Calculated properties

compound	space group	case	expt.	method	result
ordered ThTe₀.₅S₀.₅	P6₃/mmc	-	-	r2SCAN+rVV10	mean atomic volume 27.3 Å³/atom
Ni₂CuBiO₆	Ibca	-	-	r2SCAN+U+rVV10	mean atomic volume 11.0 Å³/atom
Mn3Fe8O16	Ama2	-	-	r2SCAN+U	shear elastic modulus 64 GPa; E 170 GPa
(010) Pd₅CoSi₂ surface	P2₁/m	-	-	r²SCAN	surface energy per unit area 1.67 J/m²
Bi₂PdMg	P3m1	-	-	r2SCAN+rVV10	ΔHf -0.36 eV atom⁻¹
TcClF₃	P2₁/c	-	-	r2SCAN+rVV10	theoretical density 3.91 g/cm³; decomposition energy ΔEd (compound minus competing phases) 36 meV atom⁻¹; cohesive energy 4.14 eV atom⁻¹
Co₂GeS₄	I-42m	-	-	r²SCAN	bulk modulus B0 46 GPa
Be₂Rh₃As	P-3m1	-	-	r²SCAN	bulk modulus B0 200 GPa
CdSrFr₂At₆	I4/m	-	-	r2SCAN+rVV10	total magnetic moment per atom 0.00 μ_B/atom
Ge₂WO₇	P2₁/c	-	-	r2SCAN+rVV10	total magnetic moment per atom 0.00 μ_B/atom
CuAsF5	P-1	-	-	r2SCAN+rVV10	total magnetic moment per atom 0.00 μ_B/atom
SnNiSb₂S₆	P-3m1	-	-	r2SCAN+rVV10	theoretical density 4.69 g/cm³; decomposition energy ΔEd (compound minus competing phases) 68 meV atom⁻¹; cohesive energy 3.59 eV atom⁻¹; total DOS at the Fermi energy 0.09 per eV per atom
Al₅NiFe₃Cr	P4mm	double counting: fixed, bands: r2scan, kelvin: 600	-	r2SCAN+DMFT at 600 K with a fixed double counting	share of the density of states projected onto magnetic ions at the poorer gap edge in dynamical mean-field theory (0 if there is no gap or a wide band sets it) 0.00 %
LaRuF7	P21/c	-	-	r2SCAN+rVV10	mean atomic volume 15.5 Å³/atom
orthorhombic copper metagermanate	-	-	-	r2SCAN+U+rVV10	largest atom-resolved magnetic moment 0.73 μB; magnetic polarization J 0.00 T; E(lowest non-FM order) − E(FM) -14 meV per magnetic atom
ScPdZnF₇	P1	-	-	r²SCAN	ΔHf -2.81 eV atom⁻¹
Mn4N3	P4/nmm	-	-	r²SCAN	ΔHf -0.58 eV atom⁻¹
naphthalene (C₁₀H₈)	-	-	-	diffusion Monte Carlo on cohesion (with LDA's fixed nodes, against r2SCAN+rVV10)	cohesive energy correction ΔE_coh from diffusion quantum Monte Carlo -0.03 eV atom⁻¹
Mo2Te3	P63/mcm	-	-	r2SCAN+rVV10	total magnetic moment per atom 0.00 μ_B/atom
8H-carborundum	-	-	band gap = 2.86 eV (8H, indirect, exciton gap)	evGW0	computed band gap 3.09 eV
SrBiMn2ScO3	I4mm	-	-	r²SCAN	stabilization energy of the best altermagnetic state over the best non-altermagnetic state -2.9 meV per magnetic atom
ZrScN	Imma	-	-	r²SCAN	mean atomic volume 16.2 Å³/atom
PbTcNa₂	P3m1	-	-	r²SCAN	mean atomic volume 25.4 Å³/atom
V₂Ti₄LaSr₄NaN₁₂	P4mm	-	-	GGA-PBEsol	theoretical density 4.90 g/cm³; decomposition energy ΔEd (compound minus competing phases) 76 meV atom⁻¹; total DOS at the Fermi energy 0.24 per eV per atom